First-principles data

## reaction of the OH⁻ anion with In(OH)$_{2}$(H$_{2}$O)–NH$_{2}$ (model compound for InN) that cleaves the In–N linkage in water, hydrolysis reaction, 3 additional explicit waters, etchant concentration 1 mol/L
ωB97M-V/SMD//B3LYP-D4 results
remark: this method missed its lab check; the metal has fewer neighbors than in many solids, so may react far more easily than its film; the metal may hold too few waters; ωB97M-V's barriers on metals are below measured ones
Gibbs free energy barrier at 25 °C (largest rise from the reactants or any preceding minimum): 27.9 kJ mol⁻¹
log10 of the per-bond transition state theory rate in s⁻¹ at 25 °C in 1 M etchant: 7.9

## the aqueous cleavage of the Zn-O bond of Zn(OH)(H2O)2-OIn(OH)2(H2O) (a cluster model of an oxide of In, Ga, Zn or Sn, such as IGZO or ITO) by oxalic acid, 3 further explicit waters, etchant at 1 mol/L, an alternative to the lowest path found, a path on which the metal first binds the new group
PBE0-D3(BJ)/SMD//B3LYP-D4 results
remark: this method missed its lab check; the vibrations don't confirm a saddle; the metal has fewer neighbors than in many solids, so may react far more easily than its film; the metal may hold too few waters; ωB97M-V's barriers on metals are below measured ones; forms with a further bridge, which can be much lower, were left out
Gibbs free energy barrier at 25 °C (largest rise from the reactants or any preceding minimum): 38.3 kJ mol⁻¹